Simulation summary

monoclinic ZrO2 in P21/c, no. 14, (001) surface plane, 10.6 Å thick by HSE06 (remark: doubtful: a label or description may not fit the structure that was computed) → ionization energy 8.17 eV
Hf3ZrN4Cl4 in Cm, sheet, 2 layers by optB88-vdW → ionization energy 6.93 eV
Ga2AlSbAs2 in I-4m2, no. 119, (100) surface plane, 6.2 Å thick by r2SCAN → ionization energy 4.99 eV
KCl, (001) film, about 12 Å thick, with Tl for the outermost K by PBEsol → ionization energy 5.31 eV
InGaAlAs3, slab model of the (11-20) surface, ≈8-Å-thick layer with the outermost As substituted by P, indices in the ordered crystal's lattice basis by PBE → ionization energy 5.06 eV
SnCd2F6 in I4/mmm, no. 139, (100) surface plane, 7.9 Å thick by optB88-vdW → ionization energy 6.00 eV
NiTiCl6 in R3, sheet, 2 layers by rev-vdW-DF2 → ionization energy 7.02 eV
wurtzite ZnSe in P63mc, (10-10) surface, 7.0 Å film by PBE → ionization energy 5.72 eV [experiment: ZnSe (F-43m): ionisation energy 6.7 eV (approximate value)]
Te-I, (0001) surface plane, 5.9 Å thick by LDA → ionization energy 5.72 eV [experiment: Te (P3121): ionisation energy 4.9 eV (photoemission threshold)]
ordered ZrPtGe0.5Si0.5 in R3m, no. 160, (11-20) surface plane, 8.7 Å thick by PBEsol → ionization energy 3.62 eV
Sn2GeSeTe2 in P3m1, no. 156, (11-20) surface plane, 6.4 Å thick by PBEsol → ionization energy 4.52 eV
WMoSe4 in Cm, sheet, 1 layer by vdW-DF-C09 → ionization energy 5.42 eV
Mg2SnS3 in P-3m1, no. 164, (10-10) surface plane, 6.6 Å thick by HSE06@PBE → ionization energy 6.24 eV
zinc-blende CdS, (110) surface plane, 10.5 Å thick by PBE → ionization energy 5.97 eV [experiment: CdS (phase not stated): ionisation energy 6.7 eV (single crystal, (110) face, 1x1 surface)]
w-BN, (11-20) surface plane, 6.4 Å thick by r2SCAN → ionization energy 6.73 eV
ZnSnO3 in C2/m, no. 12, (100) surface plane, 10.4 Å thick by HSE06@PBE → ionization energy 8.19 eV